First-principles data

Ni<sub>11</sub>S<sub>24</sub> [P2/m, #10] was studied in r2SCAN meta-GGA, where its atomic volume equals 15.9 Å³/atom.